DFT results

Compound	Space group	Case	Functional	Remark	Trace of the relaxation volume tensor [Å³]
cubic TaC	#225	I_i defect, minimum-energy configuration, I_C plus kicked-out C, I coordination 6 Ta + 12 C, off-lattice host C	r2SCAN meta-GGA	rough, from a coarse k-mesh	33.4